AlRu [Pm-3m], kink in a step parallel to the [1-11] direction on the (110) facet, unreconstructed vicinal (10 7 -2) surface, kink spacing 12.0 Å, terrace width 8.9 Å, kink short by 0.5 Al atoms relative to bulk and terraces, mean over Al atoms with 12 neighbours within 3.09 Å by DFT (PBEsol) => outward relaxation perpendicular to the vicinal surface relative to the bulk-terminated position 0.01 Å, average bond length change relative to bulk -0.1 %
AuCu [P4/mmm], (110) facet, L1₀, 17.1 Å slab relaxed in a 1×1 surface cell, cleaved between planes 1.42 Å apart, Cu-terminated on one face and Au-terminated on the other, Au atom 1.15 Å below the outermost atom of the Cu-terminated face by DFT (r2SCAN) => vertical shift from the bulk lattice site (positive towards the vacuum) 0.05 Å, lateral atomic relaxation from the bulk-truncated position 0.00 Å, Bader charge -0.42 e, d_min(Au-Cu) 2.564 Å
PtSi [Pnma], (011) facet, MnP-type structure (b < a < c), 15.4 Å slab relaxed in a 1×1 cell, cleaved between atomic planes 1.03 Å apart, Si-terminated on both sides, Pt atom 0.96 Å below the outermost atom by DFT (r2SCAN) (remark: in r2SCAN the structure is unstable, or nearly so, even before it's strained) => vertical shift from the bulk lattice site (positive towards the vacuum) -0.19 Å, lateral atomic relaxation from the bulk-truncated position 0.23 Å, Bader charge -1.26 e, d_min(Pt-Si) 2.349 Å
TiAl [P4/mmm], (101) surface, L10 structure, 15.6 Å slab, relaxed in the 1×1 cell, cut between atomic planes 1.42 Å apart, with Ti and Al outermost on both sides, for the Ti atom 0.09 Å below the outermost atom by DFT (r2SCAN) (remark: r2SCAN probably overstates the clean faces' magnetism) => vertical shift from the bulk lattice site (positive towards the vacuum) -0.09 Å, lateral atomic relaxation from the bulk-truncated position 0.02 Å, Bader charge 0.66 e, nearest-neighbour Ti-Ti distance 2.747 Å, on-site magnetic moment m 1.03 μB
Pt [Fm-3m], kink in a densely packed, square-faceted step of type A on the (111) facet, 6-fold coordinated Pt site (neighbors within 3.32 Å) on vicinal (9 7 13) with 9.3 Å wide terraces and a kink–kink distance of 6.9 Å, no reconstruction by DFT (PBEsol) => outward relaxation perpendicular to the vicinal surface relative to the bulk-terminated position -0.22 Å, average bond length change relative to bulk -3.9 %, occupied d-band center relative to the Fermi level -2.54 eV
CuPd [Pm-3m], (111) facet, Cu termination, Pd site 0.72 Å deeper than the outermost atom, 15.5 Å slab with Pd-terminated back face, cleaved at a 0.86 Å interplanar gap, geometry optimized with 1×1 periodicity by DFT (r2SCAN) => vertical shift from the bulk lattice site (positive towards the vacuum) -0.04 Å, lateral atomic relaxation from the bulk-truncated position 0.00 Å, Bader charge -0.33 e, d_min(Pd-Cu) 2.521 Å
W [Im-3m], kink in the step along [1-11] on the (110) surface, unreconstructed, from the vicinal (13 11 -4) surface with kinks 9.1 Å apart and terraces 9.3 Å wide, for the W atom with 7 neighbours within 3.28 Å by DFT (PBEsol) => outward relaxation perpendicular to the vicinal surface relative to the bulk-terminated position -0.25 Å, average bond length change relative to bulk -4.2 %, occupied d-band center relative to the Fermi level -2.17 eV
Co [Fm-3m], kink in a step parallel to the [011] direction on the (100) facet, 11-fold coordinated Co site (neighbors within 2.94 Å) on vicinal (11 -2 1) with 9.0 Å wide terraces and a kink–kink distance of 7.3 Å, no reconstruction by DFT (PBEsol) => outward relaxation perpendicular to the vicinal surface relative to the bulk-terminated position 0.03 Å, average bond length change relative to bulk -0.6 %, occupied d-band center relative to the Fermi level -2.30 eV, on-site magnetic moment m 1.65 μB
NTi [Fm-3m], kink in a step parallel to the [010] direction on the (100) facet, non-reconstructed vicinal (13 -1 3), kinks 6.3 Å apart, terraces 9.1 Å wide, N-poor kink (ΔN_N = −0.5 vs. crystal plus terraces), Ti site with CN = 3 (cutoff 2.53 Å) by DFT (PBEsol) => outward relaxation perpendicular to the vicinal surface relative to the bulk-terminated position -0.13 Å, average bond length change relative to bulk -8.0 %, occupied d-band center relative to the Fermi level -3.08 eV
GaNi [Pm-3m], (100) facet, Ga termination, Ni site 1.44 Å deeper than the outermost atom, 17.3 Å slab with Ni-terminated back face, cleaved at a 1.44 Å interplanar gap, geometry optimized with 1×1 periodicity by DFT (r2SCAN) (remark: r2SCAN probably overstates the clean faces' magnetism) => vertical shift from the bulk lattice site (positive towards the vacuum) 0.02 Å, lateral atomic relaxation from the bulk-truncated position 0.00 Å, Bader charge -0.37 e, d_min(Ni-Ga) 2.494 Å
Al3Ta [I4/mmm], (101) facet, Strukturbericht D0_22, 17.5 Å slab, 1×1 in-plane cell, relaxed, cleavage plane in a 0.87 Å interlayer gap, outermost layer Al on both faces, at one face, Al at 0.79 Å below the outermost atom by DFT (r2SCAN) (remark: r2SCAN probably overstates the clean faces' magnetism) => vertical shift from the bulk lattice site (positive towards the vacuum) 0.00 Å, lateral atomic relaxation from the bulk-truncated position 0.07 Å, Bader charge 0.27 e, nearest-neighbour Al-Al distance 2.729 Å, on-site magnetic moment m 0.00 μB
CuZn [Pm-3m], (111) facet, Cu termination, Zn site 2.36 Å deeper than the outermost atom, 16.9 Å slab with Zn-terminated back face, cleaved at a 0.84 Å interplanar gap, geometry optimized with 1×1 periodicity by DFT (r2SCAN) (remark: may depend on the slab's thickness) => vertical shift from the bulk lattice site (positive towards the vacuum) -0.11 Å, lateral atomic relaxation from the bulk-truncated position 0.00 Å, Bader charge 0.20 e, d_min(Zn-Cu) 2.36 Å
Cu3Sn [Pmmn], (001) facet, D0a structure in the b < c < a setting, slab thickness 19.1 Å, relaxed in a 1 × 1 lateral cell, separation between atomic planes 1.51 Å apart, outermost layer Sn on both sides, Cu atom at a depth of 2.48 Å below the outermost atom by DFT (r2SCAN) => vertical shift from the bulk lattice site (positive towards the vacuum) 0.00 Å, lateral atomic relaxation from the bulk-truncated position 0.05 Å, Bader charge -0.10 e, nearest-neighbour Cu-Cu distance 2.482 Å
Rh [Fm-3m], step running along the [001] direction on the (110) facet, vicinal (320), 6.7 Å terraces, step height 1 ML, no reconstruction, Rh site with CN = 9 for r_cut = 3.20 Å by DFT (PBEsol) => outward relaxation perpendicular to the vicinal surface relative to the bulk-terminated position -0.04 Å, average bond length change relative to bulk -0.9 %, occupied d-band center relative to the Fermi level -2.62 eV
MoSi2, step running along the [1-10] direction on the (110) facet, C11b, no reconstruction, monolayer-high step from the (3 3 -2) vicinal surface, terrace width 11.7 Å, second lowest-energy edge termination in PBEsol at midway chemical potentials, lowest-coordinated atom Si with 5 neighbours, stoichiometric, Si atoms of coordination number 9 (neighbours inside 3.13 Å), averaged by DFT (PBEsol) => outward relaxation perpendicular to the vicinal surface relative to the bulk-terminated position 0.09 Å, average bond length change relative to bulk 0.8 %
Ti [P6_3/mmc], alternating A- and B-type close-packed steps on the (0001) surface, one-layer steps of two kinds in turn on the unreconstructed vicinal (0 1 -1 11), 13.8 Å terraces, for the Ti atom having 10 neighbours within 3.41 Å by DFT (PBEsol) => outward relaxation perpendicular to the vicinal surface relative to the bulk-terminated position -0.10 Å, average bond length change relative to bulk -1.5 %, occupied d-band center relative to the Fermi level -1.16 eV